lithium metathioborate (I-42d, No. 122)
functional: GGA-PBE
VRH shear modulus G: 38.74 GPa
Hill-averaged Young's modulus: 98.40 GPa
elastic constant C11: 133.9 GPa
elastic constant C12: 32.50 GPa
elastic constant C13: 57.50 GPa
elastic constant C33: 84.23 GPa

magnesium metagermanate (C2/m, No. 12)
functional: MACE-MPA-0+D3(BJ) (machine-learned potential)
VRH shear modulus G: 44.83 GPa
Hill-averaged Young's modulus: 121.7 GPa
Poisson's ratio (Voigt–Reuss–Hill average): 0.357
v_L (polycrystal): 6.543 km/s
shear sound speed (polycrystalline): 3.083 km/s
Debye temperature from elastic wave velocities: 476.3 K
experiment: MgGeO3 (ilmenite structure, R-3): longitudinal speed of sound = 7.97 km/s (polycrystal), transverse speed of sound = 4.21 km/s (polycrystal)

Sb6Se2Te7 (C2/m)
functional: PET-OMat-S+D3(BJ) (machine-learned potential)
VRH shear modulus G: 18.58 GPa
Hill-averaged Young's modulus: 46.90 GPa
Poisson's ratio (Voigt–Reuss–Hill average): 0.262

GaB3P4 (P-43m)
functional: PET-MAD-S 1.6 (machine-learned potential)
VRH shear modulus G: 111.8 GPa
Hill-averaged Young's modulus: 265.1 GPa
highest zone-center phonon frequency of the computed cell: 720.9 cm⁻¹
energy of mixing ΔE_mix (reference states: GaP and BP, both in space group F-43m): 207.3 meV/atom
Poisson's ratio (Voigt–Reuss–Hill average): 0.186
Vickers hardness (empirical model): 16.88 GPa